[MACE-MPA-0 (machine-learned potential)] rhombohedral ordered Mg₀.₂Cd₀.₈O (R-3m): B_0 = 126 GPa
[DFT (PBEsol)] trigonal NiRu₂ (P-3m1): ρλ along the c-axis = 5.779 10⁻¹⁶ Ω m², arithmetic mean of the Voigt and Reuss shear moduli = 144.6 GPa, modulus of elasticity (Hill average) = 372.0 GPa, elastic stiffness constant C11 = 529.1 GPa, elastic stiffness constant C12 = 223.1 GPa, elastic stiffness constant C13 = 140.2 GPa
[PET-OMAD-S (machine-learned potential)] orthorhombic HfZr₂NbSi₄ (Pmmm): atomic volume = 16.9 Å^3/atom
[rev-vdW-DF2] HfVS4 (P-3m1), -3.6% biaxial strain in the (0001) plane: spin polarization near the Fermi level = 15.75 %, ⟨σ_∥⟩ (tension positive) = -6.071 GPa
[hybrid DFT (HSE06)] HfZr2TiO8 (Cmmm): theoretical band gap = 4.11 eV
[DFT-LDA] Ga4Al3As7 (Cm): atomic volume = 22.4 Å^3/atom
[DFT (r2SCAN)] TiCd (P4/nmm): theoretical band gap = 0.00 eV
[rSCAN] Cs3AuS (P63/mmc): theoretical lowest direct bandgap = 2.065 eV
[DFT (PBE)] molybdenum diselenide, atomically thin sheet: direction-averaged hole mass m_h (harmonic mean) = 0.632 m₀
[PET-OMAD-S (machine-learned potential)] TaNbSb2 (Imm2), -1.6% biaxial strain in the (100) plane: atomic volume = 20.5 Å^3/atom
[PBE+U] monoclinic BiFe₇O₁₂ (Cm): lattice parameter a = 10.66 angstrom, lattice parameter b = 7.626 angstrom, length of lattice vector c = 7.544 angstrom, lattice angle β of the conventional cell = 134.5 deg
[PET-OMAD-S (machine-learned potential)] Sc3Al2N5 (C2/m), +0.75% uniaxial strain along [100]: strain energy per atom = 0.742 meV per atom, uniaxial stress (tension positive) = 3.153 GPa
[r2SCAN+rVV10] rhombohedral Sc₂OSeTe (R3m): theoretical band gap = 0.00 eV
[DFT (r2SCAN)] rhombohedral V₅CN₄ (R-3m), at a pressure of 3 GPa: theoretical band gap = 0.00 eV
[HSE03] orthorhombic ZnInAlO₄ (Imma), -4.5% strain along the [010] axis, no transverse cell relaxation: theoretical lowest direct bandgap = 3.933 eV
[DFT (PBEsol)] α-lithium oxide: theoretical lowest direct bandgap = 5.353 eV